Simulation summary

When a bilayer with InSe on top of CdPSe₃ is calculated with r²SCAN+rVV10, the interlayer binding energy is 11.9 meV/Å^2, the interlayer distance is 3.52 angstrom and the interlayer dipole step is 0.0412 eV.
We ran r²SCAN+rVV10 on a bilayer with CdI₂ on top of BiOI and found that its interlayer binding energy is 9.99 meV/Å^2, its interlayer distance is 3.80 angstrom and its interlayer dipole step is -0.0200 eV.